Sr2ScZrO6 (strontium scandium zirconium oxide) [C2/m]
functional: r²SCAN
average Sr Bader charge: 1.63 e
average Sc Bader charge: 2.10 e
average Zr Bader charge: 2.63 e
average O Bader charge: -1.33 e

C14H19NO2 [P2_1]
functional: r2SCAN+rVV10
average C Bader charge: 0.22 e
average H Bader charge: 0.04 e
average O Bader charge: -1.22 e
average N Bader charge: -1.26 e

NiAs-type BeSe
functional: r²SCAN
average Be Bader charge: 1.63 e
average Se Bader charge: -1.63 e

intermetallic TiCoGa2 [Cmcm]
functional: r²SCAN
average Ti Bader charge: 1.38 e
average Co Bader charge: -0.88 e
average Ga Bader charge: -0.25 e

Ca3GaN3 (calcium gallium nitride) [P6_3/m]
functional: r²SCAN
average Ca Bader charge: 1.45 e
average Ga Bader charge: 1.12 e
average N Bader charge: -1.82 e

NbPd8Cu2 [C2/m]
functional: r²SCAN
average Nb Bader charge: 1.59 e
average Pd Bader charge: -0.26 e
average Cu Bader charge: 0.25 e

Sc2W3Si4 (scandium tungsten silicide) [P2_1/c]
functional: r²SCAN
average Sc Bader charge: 1.52 e
average W Bader charge: 0.08 e
average Si Bader charge: -0.82 e

La8CoMn7O24 (lanthanum cobalt manganese oxide) [Pm-3m]
functional: r2SCAN+U
average La Bader charge: 2.17 e
average Co Bader charge: 1.37 e
average Mn Bader charge: 1.82 e
average O Bader charge: -1.31 e

FrIn5S8 (francium indium sulfide) [C2/m]
functional: r²SCAN
average Fr Bader charge: 0.85 e
average In Bader charge: 1.43 e
average S Bader charge: -1.00 e

AlSiAs3 [Pnma]
functional: r²SCAN
average Al Bader charge: 2.02 e
average Si Bader charge: 1.21 e
average As Bader charge: -1.07 e

C5H8N4O [P2_1/c]
functional: r2SCAN+rVV10
average C Bader charge: 0.76 e
average H Bader charge: 0.34 e
average O Bader charge: -1.28 e
average N Bader charge: -1.30 e

ordered In1.5Al0.5O3 [R-3]
functional: r²SCAN
average In Bader charge: 1.96 e
average Al Bader charge: 2.59 e
average O Bader charge: -1.41 e

CaLa2MnO6 (calcium lanthanum manganese oxide) [R-3]
functional: r2SCAN+U
average Ca Bader charge: 1.52 e
average La Bader charge: 2.13 e
average Mn Bader charge: 2.01 e
average O Bader charge: -1.30 e

CsCl-type MgRh
functional: r²SCAN
average Mg Bader charge: 1.58 e
average Rh Bader charge: -1.58 e

rock-salt LaP
functional: r2SCAN+rVV10
average La Bader charge: 1.72 e
average P Bader charge: -1.72 e

NaO4SiYb [Pnma]
functional: r²SCAN
average Na Bader charge: 0.88 e
average Yb Bader charge: 2.23 e
average Si Bader charge: 3.30 e
average O Bader charge: -1.60 e

CsNa2Cl3 (cesium sodium chloride) [Immm]
functional: r2SCAN+rVV10
average Cs Bader charge: 0.86 e
average Na Bader charge: 0.88 e
average Cl Bader charge: -0.87 e

ordered Mg0.25Zn0.75 [P6_3/mmc]
functional: r²SCAN
average Mg Bader charge: 1.59 e
average Zn Bader charge: -0.53 e

ScAu2 [I4/mmm]
functional: r²SCAN
average Sc Bader charge: 1.70 e
average Au Bader charge: -0.85 e

P3SZr2 [P4mm]
functional: r²SCAN
average Zr Bader charge: 1.89 e
average P Bader charge: -0.87 e
average S Bader charge: -1.17 e

RaGdF5 [C2/c]
functional: r²SCAN
average Ra Bader charge: 1.78 e
average Gd Bader charge: 2.35 e
average F Bader charge: -0.83 e

Sc4MgCo3 [P4/mmm]
functional: r²SCAN
average Sc Bader charge: 1.35 e
average Mg Bader charge: -0.03 e
average Co Bader charge: -1.79 e

intermetallic SrCu2Sn2 [I4/mmm]
functional: r²SCAN
average Sr Bader charge: 1.39 e
average Cu Bader charge: -0.30 e
average Sn Bader charge: -0.40 e

Ba2H7O7Tl [C2/c]
functional: r²SCAN
average Tl Bader charge: 1.63 e
average Ba Bader charge: 1.66 e
average O Bader charge: -1.27 e
average H Bader charge: 0.56 e